Relaxed structures from a DFT study of CH3CNCH3 adsorbed on Al/Cu-terminated η2-CuAl(001) (axes b < c < a)

They can include metastable forms and reference structures, such as a clean host or a free molecule. Learned potentials proposed many of the starting structures, and made any amorphous part.

A slab (Al60C3Cu55H6N), relaxed in rev-vdW-DF2 with the first 80 atoms held:
125
Lattice="11.861 0 0 -5.7262 10.3872 0 0 0 27.5" pbc="T T F"
Al 3.222 1.439 6
Cu 5.719 1.651 6.026
Al -0.295 3.516 6
Cu 2.202 3.728 6.026
Al 8.048 5.594 6
Cu -1.315 5.806 6.026
Al 4.531 7.671 6
Cu 7.028 7.883 6.026
Al 1.013 9.749 6
Cu 3.511 9.961 6.026
Al 8.217 1.863 6.053
Al 4.699 3.94 6.053
Al 1.182 6.018 6.053
Al -2.335 8.095 6.053
Al 6.008 10.173 6.053
Cu 1.074 1.818 7.314
Cu 9.417 3.895 7.314
Cu 5.9 5.973 7.314
Cu 2.382 8.05 7.314
Cu -1.135 10.128 7.314
Cu 10.333 1.429 7.399
Cu 6.815 3.507 7.399
Cu 3.298 5.584 7.399
Cu -0.219 7.662 7.399
Cu -3.737 9.739 7.399
Al 5.745 1.694 8.638
Al 2.228 3.772 8.638
Al -1.29 5.849 8.638
Al 7.054 7.926 8.638
Al 3.536 10.004 8.638
Al 2.954 0.985 8.86
Al -0.563 3.063 8.86
Al 7.78 5.14 8.86
Al 4.263 7.217 8.86
Al 0.745 9.295 8.86
Al 0.163 0.276 9.083
Al 8.507 2.353 9.083
Al 4.989 4.431 9.083
Al 1.472 6.508 9.083
Al -2.046 8.586 9.083
Cu 7.436 0.541 10.321
Cu 3.919 2.618 10.321
Cu 0.401 4.696 10.321
Cu -3.116 6.773 10.321
Cu 5.227 8.851 10.321
Cu 4.834 0.152 10.406
Cu 1.317 2.229 10.406
Cu -2.201 4.307 10.406
Cu 6.143 6.384 10.406
Cu 2.625 8.462 10.406
Al 9.552 0.107 11.668
Cu 0.189 0.319 11.694
Al 2.686 0.531 11.72
Al 6.035 2.185 11.668
Cu 8.532 2.397 11.694
Al -0.832 2.608 11.72
Al 2.517 4.262 11.668
Cu 5.015 4.474 11.694
Al 7.512 4.686 11.72
Al -1 6.34 11.668
Cu 1.497 6.551 11.694
Al 3.995 6.763 11.72
Al -4.518 8.417 11.668
Cu -2.02 8.629 11.694
Al 0.477 8.841 11.72
Cu 7.404 0.486 12.982
Cu 3.886 2.564 12.982
Cu 0.369 4.641 12.982
Cu -3.148 6.718 12.982
Cu 5.195 8.796 12.982
Cu 4.802 0.097 13.067
Cu 1.284 2.175 13.067
Cu -2.233 4.252 13.067
Cu 6.111 6.33 13.067
Cu 2.593 8.407 13.067
Al 0.214 0.362 14.305
Al 8.557 2.44 14.305
Al 5.04 4.517 14.305
Al 1.523 6.595 14.305
Al -1.995 8.672 14.305
Al 5.809 1.761 14.517
Al -1.246 5.917 14.527
Al 7.093 7.989 14.536
Al 3.582 10.072 14.536
Al 2.219 3.814 14.57
Al 2.999 0.994 14.726
Al 4.295 7.274 14.732
Al -0.57 3.128 14.756
Al 7.803 5.182 14.763
Al 0.776 9.341 14.756
Cu 4.141 3.014 16.02
Cu 3.242 5.45 15.989
Cu 10.269 1.293 16.083
Cu 6.688 3.382 16.114
Cu -0.309 7.52 16.07
Cu -3.828 9.601 16.074
Cu 7.699 0.98 16.177
Cu 0.684 5.131 16.211
Cu -2.881 7.195 16.182
Cu 5.498 9.293 16.188
Al 0.634 1.055 17.133
Al 8.933 3.068 17.111
Al 1.897 7.201 17.11
Al -1.63 9.306 17.109
Cu 3.058 1.15 17.226
Cu 4.338 7.358 17.222
Al 5.505 1.332 17.285
Cu -0.427 3.236 17.269
Cu 7.815 5.263 17.278
Al -1.532 5.454 17.3
Al 6.759 7.445 17.27
Cu 0.834 9.449 17.255
Al 3.31 9.606 17.299
Al 5.226 4.976 17.45
Al 2.147 3.528 17.533
C 3.19 3.966 19.233
N 4.41 4.45 19.171
H 6.176 5.089 20.119
C 5.223 4.612 20.384
H 1.6 3.178 20.463
C 2.599 3.62 20.571
H 5.439 3.631 20.84
H 3.236 2.912 21.13
H 4.71 5.237 21.132
H 2.508 4.526 21.197

A slab (Al60C3Cu55H6N), relaxed in rev-vdW-DF2 with the first 80 atoms held:
125
Lattice="11.861 0 0 -5.7262 10.3872 0 0 0 27.5" pbc="T T F"
Al 3.222 1.439 6
Cu 5.719 1.651 6.026
Al -0.295 3.516 6
Cu 2.202 3.728 6.026
Al 8.048 5.594 6
Cu -1.315 5.806 6.026
Al 4.531 7.671 6
Cu 7.028 7.883 6.026
Al 1.013 9.749 6
Cu 3.511 9.961 6.026
Al 8.217 1.863 6.053
Al 4.699 3.94 6.053
Al 1.182 6.018 6.053
Al -2.335 8.095 6.053
Al 6.008 10.173 6.053
Cu 1.074 1.818 7.314
Cu 9.417 3.895 7.314
Cu 5.9 5.973 7.314
Cu 2.382 8.05 7.314
Cu -1.135 10.128 7.314
Cu 10.333 1.429 7.399
Cu 6.815 3.507 7.399
Cu 3.298 5.584 7.399
Cu -0.219 7.662 7.399
Cu -3.737 9.739 7.399
Al 5.745 1.694 8.638
Al 2.228 3.772 8.638
Al -1.29 5.849 8.638
Al 7.054 7.926 8.638
Al 3.536 10.004 8.638
Al 2.954 0.985 8.86
Al -0.563 3.063 8.86
Al 7.78 5.14 8.86
Al 4.263 7.217 8.86
Al 0.745 9.295 8.86
Al 0.163 0.276 9.083
Al 8.507 2.353 9.083
Al 4.989 4.431 9.083
Al 1.472 6.508 9.083
Al -2.046 8.586 9.083
Cu 7.436 0.541 10.321
Cu 3.919 2.618 10.321
Cu 0.401 4.696 10.321
Cu -3.116 6.773 10.321
Cu 5.227 8.851 10.321
Cu 4.834 0.152 10.406
Cu 1.317 2.229 10.406
Cu -2.201 4.307 10.406
Cu 6.143 6.384 10.406
Cu 2.625 8.462 10.406
Al 9.552 0.107 11.668
Cu 0.189 0.319 11.694
Al 2.686 0.531 11.72
Al 6.035 2.185 11.668
Cu 8.532 2.397 11.694
Al -0.832 2.608 11.72
Al 2.517 4.262 11.668
Cu 5.015 4.474 11.694
Al 7.512 4.686 11.72
Al -1 6.34 11.668
Cu 1.497 6.551 11.694
Al 3.995 6.763 11.72
Al -4.518 8.417 11.668
Cu -2.02 8.629 11.694
Al 0.477 8.841 11.72
Cu 7.404 0.486 12.982
Cu 3.886 2.564 12.982
Cu 0.369 4.641 12.982
Cu -3.148 6.718 12.982
Cu 5.195 8.796 12.982
Cu 4.802 0.097 13.067
Cu 1.284 2.175 13.067
Cu -2.233 4.252 13.067
Cu 6.111 6.33 13.067
Cu 2.593 8.407 13.067
Al 0.214 0.362 14.305
Al 8.557 2.44 14.305
Al 5.04 4.517 14.305
Al 1.523 6.595 14.305
Al -1.995 8.672 14.305
Al 5.792 1.762 14.524
Al 2.283 3.844 14.511
Al -1.249 5.94 14.499
Al 7.091 8 14.519
Al 3.584 10.069 14.519
Al 7.812 5.185 14.747
Al 2.974 1.046 14.756
Al 4.298 7.269 14.76
Al 0.778 9.349 14.768
Al -0.521 3.153 14.864
Cu 10.236 1.315 16.02
Cu 6.749 3.348 16.082
Cu 3.223 5.444 16.069
Cu -0.296 7.512 16.075
Cu -3.814 9.598 16.062
Cu 7.703 0.966 16.166
Cu 4.184 3.044 16.151
Cu 0.658 5.112 16.19
Cu -2.859 7.208 16.156
Cu 5.491 9.29 16.19
Al 0.578 1 17.086
Al 5.425 5.131 17.115
Al 1.901 7.221 17.129
Al -1.617 9.301 17.114
Cu 7.883 5.265 17.242
Al -1.563 5.388 17.215
Cu 3.047 1.139 17.264
Al 5.526 1.31 17.297
Al 2.035 3.392 17.298
Cu 4.363 7.367 17.267
Al 6.836 7.516 17.29
Cu 0.843 9.447 17.276
Al 3.323 9.629 17.306
Al 8.843 2.941 17.398
Cu -0.444 3.197 17.483
N 9.319 2.557 19.234
C -1.253 2.792 19.249
H 7.492 2.028 20.11
C 8.532 2.207 20.414
H 0.571 2.933 20.399
C -0.491 2.706 20.538
H 8.918 1.293 20.893
H -0.579 1.693 20.974
H 8.549 3.022 21.157
H -0.911 3.407 21.283
